Within r²SCAN+rVV10, an As interstitial defect in sphalerite ZnTe is found to have a Q_Bader(As), q = +1 of -0.15 e and a Q_Bader(As), q = -1 of -0.59 e.
An As dopant on a Zn site in Zn4SeS3 in No. 215 (ordered alloy) was studied in r2SCAN, where its Q_Bader(As), q = +2 equals 0.88 e, its Q_Bader(As), q = +1 equals 0.83 e, its Q_Bader(As), q = 0 equals 0.58 e and its Q_Bader(As), q = -1 equals 0.30 e.
Within r²SCAN+rVV10, a neutral As atom on P's site in InP(110) clean surface (cell cross-section 1.47 nm² parallel to the surface) is found to have a net atomic charge of As from Bader analysis, top layer of -0.67 e, a QTAIM charge of the As atom in the second atomic layer of -0.85 e, a net atomic charge of As from Bader analysis, third layer of -0.87 e, an As Bader charge (4th atomic layer) of -0.86 e and an As Bader charge, sixth atomic layer of -0.86 e.